DFT results

Ga2AlPSe3 in Cm (on the lattice of Ga2AlAsSe3) was studied in SCAN+rVV10, where its direction-averaged hole mass m_h (harmonic mean) equals 0.888 mₑ.
C56H62Ge2 in #2 was studied in rVV10 (remark: doubtful), where its direction-averaged hole mass m_h (harmonic mean) equals 0.892 mₑ.
Within TASK, β-acetonitrile (ethanenitrile) (under 4 GPa) is found to have a direction-averaged hole mass m_h (harmonic mean) of 1.429 mₑ.
Within TASK, CaAg2S2 in P-3m1 is found to have a direction-averaged hole mass m_h (harmonic mean) of 0.586 mₑ and a median energy of optical excitations of 6.743 eV.
C24H16N2 in #14 was studied in r2SCAN+rVV10, where its direction-averaged hole mass m_h (harmonic mean) equals 3.169 mₑ.
Within rVV10, COSe in #160 (under biaxial strain of +4.5% in the (10-10) plane, other dimensions fixed) (remark: doubtful) is found to have a direction-averaged hole mass m_h (harmonic mean) of 2.231 mₑ.
rhombohedral perovskite BiAlO3 (+2.4% [11-20] uniaxial strain) was studied in r2SCAN (remark: doubtful), where its direction-averaged hole mass m_h (harmonic mean) equals 1.580 mₑ.
Within LDA, Sb2S2Se in R3m is found to have a direction-averaged hole mass m_h (harmonic mean) of 0.189 mₑ.
the cadmium hafnium zirconium nitride Cd2HfZrN4 in #10 (at the lattice parameters of Mg2HfZrN4) was studied in TASK (remark: doubtful), where its direction-averaged hole mass m_h (harmonic mean) equals 0.561 mₑ.
C18H10Cl2O2Se2 in #2 (under 1 GPa) was studied in r2SCAN+D3(BJ) (remark: doubtful), where its direction-averaged hole mass m_h (harmonic mean) equals 4.903 mₑ.
Within rVV10, C13H12Cl2N2OZn in P-1 (remark: doubtful: the cell isn't fully relaxed) is found to have a direction-averaged hole mass m_h (harmonic mean) of 9.182 mₑ.
the copper indium chloride CuInCl4 in #12 was studied in r2SCAN+D3(BJ) (remark: doubtful), where its direction-averaged hole mass m_h (harmonic mean) equals 3.574 mₑ.
anti-K2NiF4-type Ca4Bi2O (under +2.4% shear between [001] and [100]) was studied in PBEsol, where its direction-averaged hole mass m_h (harmonic mean) equals 0.188 mₑ, its E_strained − E_unstrained equals 1.128 meV/atom and its τ equals 0.581 GPa.
Within LDA, silicon(IV) fluoride (SiF4) in #15 (at the lattice parameters of GeF4) (remark: doubtful) is found to have a direction-averaged hole mass m_h (harmonic mean) of 7.010 mₑ.
C6H9BrN2S2 in C2/c was studied in PBEsol+D3(BJ) (remark: doubtful), where its direction-averaged hole mass m_h (harmonic mean) equals 8.004 mₑ.
C4H5BrN2O in #2 (under 2 GPa) was studied in optB88-vdW, where its direction-averaged hole mass m_h (harmonic mean) equals 2.638 mₑ.